## Ti2W (space group I4/mmm), (110)-oriented surface, 6.8 Å film
r²SCAN results
⟨d_NN⟩: 2.626 Å
distance between the top and bottom atomic planes of the slab: 4.436 Å
minimum interatomic distance: 2.600 Å

## BaRh2Zn (space group R3m), (11-20) surface, 8.7 Å film
r²SCAN results
⟨d_NN⟩: 2.622 Å
distance between the top and bottom atomic planes of the slab: 6.944 Å
minimum interatomic distance: 2.464 Å